the gas-phase electron-impact dissociative ionization NbS + e⁻ → S⁺ + Nb + 2e⁻ was studied in ωB97M-V//ωB97X-D3(BJ) (remark: not checked against measurements), where its 0 K thermochemical threshold energy equals 15.56 eV.

The band of the O-H stretch of OH bonded to Al (3 modes per cell) on amorphous Al2O3 surface model (OH coverage = 7.2 nm⁻²) (slab model with a cell area of 1.1 nm²) was studied in r2SCAN+rVV10 (remark: not checked against measurements; one small patch, and a learned potential made the glass), where its infrared intensity per cell for polarization perpendicular to the surface equals 44 km/mol.

the first transition state in the aqueous cleavage of the Si-Ge bond of SiH2(GeH3)-GeH3 (a cluster model of SiGe) by HO2⁻ (keeping its O-O bond) (3 further explicit waters, etchant at 1 mol/L, associative path; at this point: Si-O forms) was studied in ωB97M-V/SMD//B3LYP-D4, where its Wiberg bond index of the Si–Ge bond to the leaving group equals 0.97, its charge of the central Si in Knizia's intrinsic atomic orbital scheme equals 0.37 e, its charge of the departing Ge atom in the intrinsic atomic orbital basis equals 0.20 e and its WBI of the forming Si–O bond equals 0.17.

Within DLPNO-CCSD(T)/CBS//B3LYP-D4 plus ωB97M-V/SMD solvation, OH⁻-induced Si–C bond scission in Si(CH3)3–CH3 (low-k OSG cluster model) in aqueous solution (direct reaction in 1 M etchant without forming an adduct, 3 extra explicit solvent waters) (remark: this method missed its lab check) is found to have a relative Gibbs energy of the pre-reactive complex (25 °C, separated reactants as zero) of 29.7 kJ/mol, a Gibbs energy of the transition state relative to the separated reactants (Si-O forms, Si-C breaks and 2 H transfers, 25 °C) of 176.3 kJ/mol and a ΔG of the product complex vs. separated reactants (25 °C) of -83.3 kJ/mol.

Within r2SCAN-D4//ωB97M-V, the gas-phase reaction AsH2Br → AsH + HBr (remark: not checked against measurements; the products need a change of spin) is found to have a ΔH‡_298K for a single step of 211.9 kJ/mol.

the surface reaction SiClI* → SiCl* + I* on the Si-terminated MnP-type RhSi(011) surface (axes b < a < c) was studied in rev-vdW-DF2 (remark: not checked against measurements), where its reaction energy at infinite separation of the adsorbed species equals 0.02 eV.

Within optB88-vdW//r2SCAN+rVV10, an inhibitor layer of butanethiol (bound by BuSH + OH* → C4H9S* + H2O) on disordered RuO2 layer on Ru(0001), with 3.8 OH per nm² (a model of ruthenium's native oxide) (1.57 nm² periodic slab model) (remark: r2SCAN+rVV10 missed its lab check on layers' densities and losses; its electronic state is in doubt; one patch of a glass that a learned potential made; sensitive to the site) is found to have an areal density at saturation (limit: no sites left, or further molecules bound more than 1.0 eV less strongly than the first) of 3.8 molecules per nm².

Within DFT-r2SCAN, As on Re's site at the I2 stacking fault on (0001) in Re (space group P63/mmc) is found to have an arsenic Bader net charge at the nearest site to the fault plane of -0.40 e, a d_min(As–X) at the site nearest the fault plane, X = any neighboring atom of 2.795 Å, a net atomic charge of As from Bader analysis, far from the fault of -0.45 e, a nearest-neighbor distance of As far from the fault of 2.771 Å and a relaxation volume Ω_rel in the bulk-like region distant from the fault of 0.4 Å^3.

the appearance of B⁺ from gas-phase BCl under electron impact (co-products: Cl + 2 e⁻) was studied in r2SCAN-D4//ωB97X-D3(BJ) (remark: not checked against measurements), where its 0 K thermochemical threshold energy equals 14.02 eV.

Within r2SCAN on r2SCAN+rVV10 geometries, an unsupported (210) thin film of brookite-phase TiO2 with 4 cation layers (indexing cell: 9.2 × 5.4 × 5.1 Å, adsorbates: none) (remark: not checked against measurements; these methods wrongly put other TiO2 phases below rutile) is found to have a ΔE vs. bulk rutile (P42/mnm) of 228.7 meV per cation and a ΔE_bulk of the parent crystal vs. rutile (P42/mnm) of -28.7 meV per cation.

Within optB88-vdW//rev-vdW-DF2, the reaction Ir(hfac)(CO)* → Ir(hfac)* + CO* on Ir(111) (hfac: hexafluoroacetylacetonate) (remark: this method puts whole depositions too far uphill) is found to have a reaction energy at infinite separation of the adsorbed species of -0.07 eV.

Within r2SCAN+rVV10, the 180° domain wall on (21-30) in wurtzite AlN (an IDB* with a kink every 2½ cells, whose step moves those kinks, at -3% biaxial strain across the polar axis) (remark: this method missed its lab check) is found to have an expansion perpendicular to the domain wall of 3 pm.

Al5Ba3 (space group P63/mmc) (after r2SCAN structural relaxation) was studied in r2SCAN + spin-orbit coupling + Boltzmann transport with a constant mean free path (remark: the same calculation in r2SCAN missed its lab check; the mean Hall coefficient's sign depends on the scattering that is assumed), where its 295 K ordinary Hall coeff. (low field, B along a, − for electrons, + for holes) equals 5.30 ×10⁻¹⁰ m³/C, its low-field ordinary Hall coefficient RH at 295 K for B ∥ c equals -1.45 ×10⁻¹⁰ m³/C and its ordinary Hall coefficient R0 in the weak-field limit at 295 K, averaged over directions (negative for electron-like carriers) equals 3.05 ×10⁻¹⁰ m³/C.

Cl in place of one Ni atom 3.3 Å below the Ni/Si-terminated NiSi(010) surface (axes b < a < c) was studied in rev-vdW-DF2 (remark: metastable, as a structure with a displaced host atom lies lower), where its height h of Cl above the top atoms of the bare surface equals -3.10 Å, its off-center displacement of Cl equals 0.78 Å, its shortest d(Cl–Ni) equals 2.18 Å, its shortest d(Cl–Si) equals 2.34 Å, its Bader effective charge of Cl equals -0.77 e and its greatest distance moved by a host atom equals 0.68 Å.

Within harmonic transition-state theory on optB88-vdW//rev-vdW-DF2, the decomposition of MoOCl4* to MoOCl3* + Cl* over silicon-terminated tetragonal MoSi2(112) with preadsorbed molybdenum (19.4 atoms/nm²) (periodic surface cell of 1.24 square nanometres) (remark: the same calculation in rev-vdW-DF2 missed its lab check on clean surfaces' barriers; the surface itself rearranges; the layer rearranges into a lower form than its reference; an adsorbed state may be short-lived; it may split as it lands; the saddle has no imaginary mode on a rigid slab; an earlier saddle may be higher; may be too fast, as any rise to the separated fragments isn't counted) is found to have a 200 °C forward rate constant, log10(k/s⁻¹) of 13.0, a 300 °C forward rate constant, log10(k/s⁻¹) of 13.1 and a 400 °C forward rate constant, log10(k/s⁻¹) of 13.1.

thermally activated ALD of molybdenum on Mo(110) with [MoH2(η5-C5H5)2] in the first half-cycle and (CH3)3CNH2 in the second (doses: 10 Pa for 2 s then 100 Pa for 10 s, with 5 s purges) was studied in a mean-field microkinetic model on optB88-vdW//rev-vdW-DF2 (worse than guessing on published processes) (remark: this model missed its lab check; the model has no sink for the precursor's carbon, so any that stays limits growth; no growth of Mo, with solid C favoured; that may be false, as this functional puts deposition too far uphill), where its net Mo gain per ALD cycle at a substrate temperature of 100 °C equals 0.00 atoms/nm², its net Mo gain per ALD cycle at a substrate temperature of 200 °C equals 0.00 atoms/nm², its net Mo gain per ALD cycle at a substrate temperature of 300 °C equals 0.00 atoms/nm² and its net Mo gain per ALD cycle at a substrate temperature of 400 °C equals 0.00 atoms/nm².

B2 BePd was studied in DFT-r2SCAN (remark: not checked against measurements; the lattice has imaginary phonons at 295 K in one or more functionals), where its Pd s-orbital share of the PDOS at EF equals 28 %, its PDOS_Pd-p(EF)/ΣPDOS(EF) equals 5 %, its Pd d-orbital share of the PDOS at EF equals 49 %, its Be s-orbital share of the PDOS at EF equals 4 % and its PDOS_Be-p(EF)/ΣPDOS(EF) equals 14 %.

Interstitial Ir in alpha-quartz SiO2 (space group P3221) (net spin 1 μB at charge 0 and 0 μB at charge -1) was studied in HISS + one-dimensional multiphonon theory with HSE06 coupling (remark: depends on where the coupling is taken; such values missed their lab check badly, and real capture can be far faster), where its electron capture cross section by direct multiphonon emission at 300 K for the defect in charge state 0 equals 3.9e-19 cm².

Within DD-PBE0 on HSE06 geometries, Si-site Sn in sinoite (disilicon dinitride oxide) (charge -1, spin 1/2, about C1 symmetry, nucleus: Si with 1 O at 1.61 Å and 3 N at 1.66 to 1.75 Å, 3.07 Å from the atom with the most spin) (remark: this charge is never the stable one; the isotropic part lacks core polarization) is found to have an isotropic part of the ²⁹Si hyperfine tensor of 6.01 MHz and a b(²⁹Si) (A∥ = a + 2b) of -1.38 MHz.

Within PBEsol on r2SCAN geometries, shear displacement of 1/6[11-2] across the (111) slip plane in copper (Cu) (space group Fm-3m) (2% biaxial tensile strain in the plane) (remark: not checked against measurements) is found to have a γus (normal relaxation only) of 211 mJ/m² and a γ-surface energy at the full slip vector, atoms relaxed only perpendicular to the slip plane of 55.1 mJ/m².

the gas-phase ion-pair formation e⁻ + EtSH → CH2SH⁺ + CH3⁻ + e⁻ (parent molecule: ethanethiol) was studied in PBE0-D3(BJ)//ωB97X-D3(BJ) (remark: not checked against measurements), where its 0 K thermochemical threshold energy equals 11.20 eV.

dissociation of adsorbed SiClCH3 into SiCH3* and Cl* on Si-terminated NiSi2(111) was studied in harmonic transition-state theory on rev-vdW-DF2 (remark: this method missed its lab check on barriers), where its 200 °C forward rate constant, log10(k/s⁻¹) equals 10.6, its 300 °C forward rate constant, log10(k/s⁻¹) equals 11.0, its 400 °C forward rate constant, log10(k/s⁻¹) equals 11.2 and its log10 kb (s⁻¹ per site, unit coverages) at 300 °C equals 8.8.

P substituting for Cu at the metastable Σ5 (310)[001] symmetric tilt grain boundary in θ-CuAl2 (A = 0.91 nm² per solute) was studied in DFT-r2SCAN (remark: not checked against measurements; the solute relaxes over 1 Å off that site), where its solute binding energy at the most stable site relative to a substitutional site in bulk CuAl2, negative if bound equals -0.88 eV.

Within RPBE//rev-vdW-DF2, the reaction NbBr5(g) + 9/2 SiH3CH3(g) → NbSi2(s) + 5/2 SiBr2(g) + 27/4 H2(g) + 9/2 CH3(g), per NbBr5 consumed (remark: this method missed its lab check, putting depositions too far uphill) is found to have an electronic energy change of the reaction, ΔE of 10.71 eV, a ΔG_rxn (200 °C, each gas at 1 bar) of 4.74 eV, a ΔG_rxn (300 °C, each gas at 1 bar) of 3.67 eV and a ΔG_rxn (400 °C, each gas at 1 bar) of 2.59 eV.

the gas-phase ligand exchange Ru(MeCp)2 + AlH3 → RuH(MeCp) + AlH2(MeCp) was studied in ωB97M-V//ωB97X-D3(BJ), where its Eckart tunneling correction factor for the highest transition state at 100 °C equals 1, its Eckart tunneling correction factor for the highest transition state at 200 °C equals 1, its Eckart tunneling correction factor for the highest transition state at 300 °C equals 1 and its Eckart tunneling correction factor for the highest transition state at 400 °C equals 1.

Within binary-encounter-Bethe (BEB) theory on Hartree-Fock orbitals with an ωB97M-V threshold, gaseous SnMeF (name: fluoro(methyl)tin) (remark: not checked against measurements) is found to have a total electron impact ionisation cross-section at 10 eV of 0.242 Å², a total electron impact ionisation cross-section at 12 eV of 0.698 Å², a total electron impact ionisation cross-section at 15 eV of 1.37 Å², a total electron impact ionisation cross-section at 20 eV of 3.08 Å², a total electron impact ionisation cross-section at 30 eV of 5.44 Å² and a total electron impact ionisation cross-section at 50 eV of 7.28 Å².

Within scalar-relativistic ωB97M-V, an isolated pair of neutral Li and Tl atoms (lowest electronic state found, spin-unrestricted) (remark: unlike r2SCAN's) is found to have a difference between the numbers of majority- and minority-spin electrons at 2.4 Å of 0.00.

Within rev-vdW-DF2, an ordered monolayer of the thiol C12H10S (R-SH → RS* + H*, R = biphenyl-4-yl, H* on a surface anion) on bare monoclinic HfO2(001) substrate (remark: not checked against measurements; a small difference, which magnifies errors; at one density or more, includes a rearrangement of the surface) is found to have a reaction energy per additional molecule as coverage goes from 2.53 to 3.79 nm⁻² (negative if favourable) of -1.7 eV.

Within r2SCAN+rVV10, one HF molecule in BPSG with an atomic ratio B:P:Si = 3:2:14 (modeled as Si28B6P4O75) (solute at rest in its lowest-energy site in one amorphous cell, centred 2.52 Å from the nearest atom of the solute-free host, minimum solute–host separation r(H–O) = 1.61 Å) (remark: the glass is a bond-switching model; for the intact gas, which may also react with the glass) is found to have a net Bader charge on the molecule of -0.04 e, a bond distance within the molecule of 0.957 Å, a largest single-atom displacement of the glass network of 0.04 Å and a glass-network distortion energy ΔE_dist of 0.06 eV.

A Cl atom (bonded to Si) of intact adsorbed SiH2Cl2 on Ru(0001), with a quarter layer of O in hcp hollows (2×2) (coverage 0.99 per nm²) was studied in RPBE ΔSCF on r2SCAN+rVV10 geometries (remark: not checked against measurements; at best metastable, as a reacted form is lower; the hole is probably overscreened in this small cell; a charge-transfer final state, so the main line may lie higher), where its Cl 2p3/2 binding energy plus the adsorbate-free surface's work function minus the 2p3/2 binding energy of Cl bonded to Si in gaseous SiH2Cl2 equals -1.23 eV.

Ga-site Cr in monoclinic gallium(III) oxide (ground-state structure at each charge state q) was studied in DD-r2SCAN (remark: not checked against measurements), where its relaxation volume in charge state +1 with the Fermi level at the valence band maximum equals -2.0 Å^3 and its relaxation volume (charge state +1, electron reservoir at the CBM) equals 5.2 Å^3.

the gas-phase dissociative ionization e⁻ + MoCl3(PMe3) → MoCl3⁺ + PMe3 + 2 e⁻ was studied in ωB97M-V//ωB97X-D3(BJ) (remark: not checked against measurements; a ground state's spin is unsure), where its 0 K thermochemical threshold energy equals 10.55 eV.